- the reaction WO2Cl2(g) + 3 SiH4(g) → W(s) + SiCl2(g) + 2 SiO(g) + 6 H2(g): CCSD(T) with measured sublimation enthalpies heat of reaction at 298 K (ΔH) 2.91 eV
- net deposition reaction 5 Ti(N(CH3)2)4(gas) + 2 Si2Cl6(gas) = Ti5Si4(solid) + 20 CH3NCH2(gas) + 4 H2(gas) + 12 HCl(gas): CCSD(T) with measured sublimation enthalpies and rev-vdW-DF2's formation energy of the solid heat of reaction at 298 K (ΔH) 30.71 eV
- the reaction Pt(PF3)4(g) + 2 O2(g) → Pt(s) + 4 POF3(g): ωB97M-V with measured sublimation enthalpies (remark: this method missed its lab check) heat of reaction at 298 K (ΔH) -10.14 eV
- reaction Sc(N(CH3)2)3(g) + SiH3Cl(g) → ScSi(s) + 3 CH3NCH2(g) + 5/2 H2(g) + HCl(g): ωB97M(2) with measured sublimation enthalpies and rev-vdW-DF2's formation energy of the solid (remark: the same calculation in ωB97M-V missed its lab check) heat of reaction at 298 K (ΔH) 2.85 eV
- reaction Ir(hfac)(CO)2(g) + NH3(g) → Ir(s) + 2 CF3CHO(g) + HCN(g) + 2 CO(g) + 1/2 H2(g), hfac: hexafluoroacetylacetonate: ωB97M(2) with measured sublimation enthalpies (remark: the same calculation in ωB97M-V missed its lab check) heat of reaction at 298 K (ΔH) 3.66 eV
- reaction Ti(CH3)2Cp2(g) + 10 SiH2Cl2(g) → TiSi(s) + CpH(g) + 2 SiHCl3(g) + 7 SiCl2(g) + 7 CH4(g): ωB97M-V with measured sublimation enthalpies and rev-vdW-DF2's formation energy of the solid (remark: this method missed its lab check) heat of reaction at 298 K (ΔH) 3.04 eV
- the reaction Co(acac)2(g) + 0.6735 SiH(CH3)3(g) → Co(s) + 0.6735 Si(CH3)3(OC(CH3)(CHC(CH3)(O)))(g) + 0.9388 CHCCHCO(g) + 6/7 CO2(g) + 2.02 CH4(g), acac: acetylacetonate: ωB97M(2) with measured sublimation enthalpies (remark: the same calculation in ωB97M-V missed its lab check) heat of reaction at 298 K (ΔH) 1.89 eV
- reaction Cu(acac)2(g) + H2(g) → Cu(s) + 2 Hacac(g), Hacac: acetylacetone (enol), acac: acetylacetonate: ωB97M-V with measured sublimation enthalpies (remark: this method missed its lab check) heat of reaction at 298 K (ΔH) -0.87 eV
- reaction Ta(N(CH3)2)5(g) + 31/9 [Al(CH3)2Cl]2(g) + 2 H2(g) → Al3Ta(s) + 4/9 Al(CH3)3(g) + 31/9 Al(CH3)Cl2(g) + 5 CH3NCH2(g) + 9 CH4(g): ωB97M(2) with measured sublimation enthalpies and rev-vdW-DF2's formation energy of the solid (remark: the same calculation in ωB97M-V missed its lab check) heat of reaction at 298 K (ΔH) 5.41 eV
- the reaction MoI4(g) + 4/3 Si3H8(g) → MoSi2(s) + 2 SiI2(g) + 16/3 H2(g): ωB97M(2) with measured sublimation enthalpies and rev-vdW-DF2's formation energy of the solid (remark: the same calculation in ωB97M-V missed its lab check) heat of reaction at 298 K (ΔH) -1.57 eV
- reaction RhCp(CO)2(g) + 29/4 O2(g) → Rh(s) + 7 CO2(g) + 5/2 H2O(g): ωB97M(2) with measured sublimation enthalpies (remark: the same calculation in ωB97M-V missed its lab check) heat of reaction at 298 K (ΔH) -32.38 eV
- reaction Ni(tmeda)Cl2(g) + H2O2(g) → Ni(s) + tmeda(g) + O2(g) + 2 HCl(g), tmeda: tetramethylethylenediamine: ωB97M(2) with measured sublimation enthalpies (remark: the same calculation in ωB97M-V missed its lab check) heat of reaction at 298 K (ΔH) 2.77 eV